Zn2HfSc, thin (110)-oriented layer, about 9 Å thick, with yttrium in place of the outermost hafnium / DFT (PBEsol) / work function: 3.5 eV
cubic ZrHf3O in Pm-3m, cubic / OFR2 / density of states within about 0.4 eV of the Fermi level: 0.737 states/eV per atom
hexagonal Sc4GeN3 in P63/mmc, hexagonal, tin replacing germanium, 16.7% Sn-doped / vdW-DF-cx / density of states within about 0.4 eV of the Fermi level: 0.195 states/eV per atom
triclinic H3Sn2PCO3Cl2 in P-1, triclinic, arsenic replacing phosphorus, on 1 of 4 sublattice sites / HISS / computed widest gap near the Fermi level: 4.615 eV / computed gap between filled and empty levels: 4.615 eV
CoNi3 in P4/mmm, (110) surface, 6.9 Å film / r2SCAN meta-GGA (remark: doubtful: it includes the strain energy of another functional's geometry) / surface energy: 2.5 J/m²
tetragonal Nb8Ta in I4/mmm, tetragonal, (100) surface plane, film thickness 9.8 Å / DFT-LDA / density of states within about 0.2 eV of the Fermi level: 0.983 states/eV per atom
hexagonal In3Hf5 in P63/mcm, hexagonal, neutral indium vacancy, in the indium-rich limit, using a cell of 32 atoms / r2SCAN meta-GGA / defect formation energy: 3.1 eV
TiSiC2 in P-4m2, neutral C vacancy (next to 2 Si and 2 Ti), 32-atom cell, from the pure elements / DFT (PBEsol) / defect formation energy: 1.4 eV